Computed values

* GaAs (gallium monoarsenide) (F-43m), ordered alloy with phosphorus at a site fraction x = 1/4 on the arsenic sublattice, P-43m Ga4As3P cell, zero net charge, (111)[11-2] shear deformation with all other strains free to relax: r²SCAN bond distance r_Ga–As (bond with the largest elongation, shear strain 0%) 2.446 angstrom, bond distance r_Ga–As (bond with the largest elongation, shear strain 1.4%) 2.446 angstrom, bond distance r_Ga–As (bond with the largest elongation, shear strain 3.5%) 2.447 angstrom, bond distance r_Ga–As (bond with the largest elongation, shear strain 7%) 2.453 angstrom, bond distance r_Ga–As (bond with the largest elongation, shear strain 10.5%) 2.461 angstrom, bond distance r_Ga–As (bond with the largest elongation, shear strain 14%) 2.472 angstrom